First-principles data

crystal & space group & case & theory & remark & result \\
\hline
MnAu3Ga & P21/m & spins alternating (010) planes & PBEsol & - & D(E) averaged from about 0.2 eV below to about 0.2 eV above EF 0.343 states/eV per atom; largest local magnetic moment (spin contribution) 3.913 μB; E − EFM (FM-initialized reference) 16.86 meV per Mn atom \\
BeHg2SSe2 & P3m1 & - & HSE06 & - & D(E) averaged from about 0.2 eV below to about 0.2 eV above EF 0.299 states/eV per atom \\
ZrCo5 & F-43m, #216 & - & WC & - & D(E) averaged from about 0.2 eV below to about 0.2 eV above EF 1.265 states/eV per atom; spin polarisation of the electronic states near the Fermi level -71.38 %; largest local magnetic moment (spin contribution) 1.612 μB \\
Ru3Ni2Cu & P4mm, #99 & -2.25% biaxial strain in the (001) plane & LAK & - & D(E) averaged from about 0.2 eV below to about 0.2 eV above EF 1.151 states/eV per atom \\
FeGa6Ge2 & P-62m, #189 & - & AM05 & - & D(E) averaged from about 0.2 eV below to about 0.2 eV above EF 0.371 states/eV per atom \\
Hf8Cr & I4/mmm, #139 & - & PBEsol & - & D(E) averaged from about 0.2 eV below to about 0.2 eV above EF 1.494 states/eV per atom \\
Hf5Ir & C2/m, #12 & - & LDA & - & D(E) averaged from about 0.2 eV below to about 0.2 eV above EF 1.052 states/eV per atom \\
Sr2CoPt3Si4 & P-4m2, #115 & - & r2SCAN+rVV10 & - & D(E) averaged from about 0.2 eV below to about 0.2 eV above EF 0.415 states/eV per atom; spin polarisation of the electronic states near the Fermi level 0.06 %; largest local magnetic moment (spin contribution) 1.211 μB \\
Pd4Ag & R-3m, #166 & +2% uniaxial strain along [11-20] & LAK & doubtful: the average over energy may be far from the value at the Fermi level itself, and can even change the other way & D(E) averaged from about 0.2 eV below to about 0.2 eV above EF 1.493 states/eV per atom \\
Ba2AgAuIn & Imm2 & +2.4% uniaxial strain along [010] & PBEsol & - & D(E) averaged from about 0.2 eV below to about 0.2 eV above EF 0.674 states/eV per atom; E_strained − E_unstrained 1.881 meV per atom; uniaxial stress (tension positive) 0.866 GPa \\
L21 Ni2CuSn & - & +3% uniaxial strain along [110] & optB88-vdW & - & D(E) averaged from about 0.2 eV below to about 0.2 eV above EF 0.597 states/eV per atom; average vF 5.598 10⁵ m/s; E_strained − E_unstrained 1.736 meV per atom; uniaxial stress (tension positive) 1.401 GPa \\
Sr2MnTaO6 & Fm-3m, #225 & - & PBEsol & - & D(E) averaged from about 0.2 eV below to about 0.2 eV above EF 0.238 states/eV per atom; spin polarisation of the electronic states near the Fermi level -97.16 %; largest local magnetic moment (spin contribution) 1.897 μB \\
Ti4IrNi3 & R-3m, #166 & +1.6% biaxial strain in the (0001) plane, other dimensions held & r2SCAN & - & D(E) averaged from about 0.2 eV below to about 0.2 eV above EF 1.212 states/eV per atom; E_strained − E_unstrained 8.973 meV per atom; half-trace of the in-plane stress tensor (compression negative) 6.214 GPa \\
Cd2SnZnO4 & P2/m, #10 & at 16 GPa & WC & - & D(E) averaged from about 0.2 eV below to about 0.2 eV above EF 0.098 states/eV per atom \\
VMo2 & I4/mmm, #139 & - & HSE06 & - & D(E) averaged from about 0.2 eV below to about 0.2 eV above EF 0.368 states/eV per atom; average vF 8.551 10⁵ m/s \\
Hf4Cr2IrRh & P4/mmm, #123 & - & WC & - & D(E) averaged from about 0.2 eV below to about 0.2 eV above EF 0.770 states/eV per atom; spin polarisation of the electronic states near the Fermi level -37.97 %; largest local magnetic moment (spin contribution) 0.949 μB \\
MnPdS2 & R-3m, #166 & - & WC & - & D(E) averaged from about 0.2 eV below to about 0.2 eV above EF 0.558 states/eV per atom; average vF 3.101 10⁵ m/s; spin polarisation of the electronic states near the Fermi level 35.73 %; largest local magnetic moment (spin contribution) 1.920 μB \\
MgZr2Mo & P4/mmm, #123 & +2.25% uniaxial strain along [001] & LDA & - & D(E) averaged from about 0.2 eV below to about 0.2 eV above EF 1.029 states/eV per atom; average vF 2.966 10⁵ m/s \\
MgHf3Ir2NiIn2 & Amm2, #38 & - & rVV10 & - & D(E) averaged from about 0.2 eV below to about 0.2 eV above EF 0.579 states/eV per atom \\
TiSi3VC5 & P3m1, #156 & - & LAK & - & D(E) averaged from about 0.2 eV below to about 0.2 eV above EF 0.292 states/eV per atom \\
Ti2CoZn & P4/mmm, #123 & - & PBEsol & - & D(E) averaged from about 0.2 eV below to about 0.2 eV above EF 0.915 states/eV per atom; average vF 2.587 10⁵ m/s \\
Au7Al3 & C2/m, #12 & on the lattice of Pd7Al3 & r2SCAN+SOC & - & D(E) averaged from about 0.2 eV below to about 0.2 eV above EF 0.223 states/eV per atom \\
CaPt2GaSi & P4/nmm, #129 & - & N12-SX & - & D(E) averaged from about 0.2 eV below to about 0.2 eV above EF 0.439 states/eV per atom \\
CaLaCo2Si4 & Amm2, #38 & - & HSE06 & - & D(E) averaged from about 0.2 eV below to about 0.2 eV above EF 0.396 states/eV per atom \\